polar orthorhombic (space group No. 29) Hf$_{0.5}$Zr$_{0.5}$O$_{2}$ co-substituted with La (6.25% of cation sites) and Y (6.25% of cation sites) plus compensating O-site vacancies (3.12% of O sites), zero stress, single Hf$_{14}$Zr$_{14}$La$_{2}$Y$_{2}$O$_{62}$ SQS, single domain, axis 1 ∥ long axis, axis 3 ∥ P (fluorite reference) / DFT-LDA (remark: not checked against measurements) / C44 72 GPa / C55 70 GPa / C66 97 GPa
Sc/Mo co-substituted Pca2₁ HfO$_{2}$ (Sc on 12.5% of cation sites, Mo on 6.25% of cation sites), zero stress, single Hf$_{26}$Sc$_{4}$Mo$_{2}$O$_{64}$ SQS, single domain, axis 1 ∥ long axis, axis 3 ∥ P (fluorite reference) / DFT (PBEsol) (remark: not checked against measurements) / C44 83 GPa / C55 75 GPa / C66 114 GPa
Sr/W co-substituted Pca2₁ HfO$_{2}$ (Sr on 6.25% of cation sites, W on 6.25% of cation sites), zero stress, single Hf$_{28}$Sr$_{2}$W$_{2}$O$_{64}$ SQS, single domain, axis 1 ∥ long axis, axis 3 ∥ P (fluorite reference) / r²SCAN+rVV10 (remark: not checked against measurements) / C44 89 GPa / C55 85 GPa / C66 122 GPa
polar orthorhombic (space group No. 29) Hf$_{0.5}$Zr$_{0.5}$O$_{2}$ co-substituted with La (6.25% of cation sites) and Gd (6.25% of cation sites) plus compensating O-site vacancies (3.12% of O sites), zero stress, single Hf$_{14}$Zr$_{14}$La$_{2}$Gd$_{2}$O$_{62}$ SQS, single domain, axis 1 ∥ long axis, axis 3 ∥ P (fluorite reference) / r2SCAN meta-GGA (remark: not checked against measurements) / C44 74 GPa / C55 59 GPa / C66 94 GPa
polar orthorhombic (Pca21) HfO2 with Sc on 3.12% of the cation sites and P on 3.12% of the cation sites, stress-free, one quasi-random Hf30ScPO64 cell, single domain, axis 1 the long one and 3 along the polarization as counted from fluorite / HSE06 hybrid DFT (remark: not checked against measurements) / C44 91 GPa / C55 75 GPa / C66 117 GPa
polar orthorhombic (Pca21) Hf0.25Zr0.75O2 with Ga on 12.5% of the cation sites and compensating vacancies on 3.12% of the O sites, stress-free, one quasi-random Zr21Hf7Ga4O62 cell, single domain, axis 1 the long one and 3 along the polarization as counted from fluorite / DFT (PBEsol) (remark: not checked against measurements; the polar phase is strongly distorted) / C44 62 GPa / C55 50 GPa / C66 74 GPa
Pca2₁ HfO$_{2}$ with 12.5% Ho on cation sites, compensated by vacancies on 3.12% of O sites, zero stress, single Hf$_{28}$Ho$_{4}$O$_{62}$ SQS, single domain, axis 1 ∥ long axis, axis 3 ∥ P (fluorite reference) / DFT-LDA (remark: not checked against measurements) / C44 76 GPa / C55 66 GPa / C66 105 GPa
polar orthorhombic (Pca21) HfO2 with Mg on 6.25% of the cation sites and Nb on 12.5% of the cation sites, stress-free, one quasi-random Hf26Nb4Mg2O64 cell, single domain, axis 1 the long one and 3 along the polarization as counted from fluorite / DFT-LDA (remark: not checked against measurements) / C44 88 GPa / C55 92 GPa / C66 132 GPa